Formula & Space group & Functional & Bulk modulus B [GPa] \\
\hline
BaCoIrAs$_2$ (barium cobalt iridium arsenide) & I$\bar{4}$m2, No. 119 & DFT-r2SCAN & 75 \\
AuSnSb$_2$ (gold tin antimonide) & Cmmm, No. 65 & r²SCAN+rVV10 & 71 \\
Ag$_2$Sn$_3$Se$_8$ (silver tin selenide) & C2/m, No. 12 & r²SCAN+rVV10 & 50 \\
SiCl2 & Pnma & r²SCAN+rVV10 & 12 \\
CaLaAgS$_3$ (calcium lanthanum silver sulfide) & Cmcm, No. 63 & DFT-r2SCAN & 50 \\
intermetallic CuAu$_3$Al & Cmcm, No. 63 & DFT-r2SCAN & 150 \\
NiMnCaP2 & I-4m2 & DFT-r2SCAN & 83 \\
intermetallic TaCoIrPt & Pmmm, No. 47 & DFT-r2SCAN & 275 \\
CsOH·2H$_2$O & Pca2$_1$, No. 29 & DFT-r2SCAN & 22 \\
Mg$_4$Pt$_2$GaGe (magnesium platinum gallium germanide) & P$\bar{6}$m2, No. 187 & DFT-r2SCAN & 99 \\
tantalum(IV) oxide & I4$_1$/a, No. 88 & DFT-r2SCAN & 264 \\
Mg$_5$Ti$_{13}$O$_{30}$ (magnesium titanium oxide) & Cm, No. 8 & r²SCAN+U & 176 \\
Ba$_5$Al$_2$Ge$_7$ (barium aluminum germanide) & C2/m, No. 12 & DFT-r2SCAN & 41 \\
NiPt3Al4 & R3 & DFT-r2SCAN & 194 \\
FeAlF$_6$ (iron aluminum fluoride) & R$\bar{3}$, No. 148 & r²SCAN+U & 35 \\
Cd5(BO3)3F & Cm & DFT-r2SCAN & 112 \\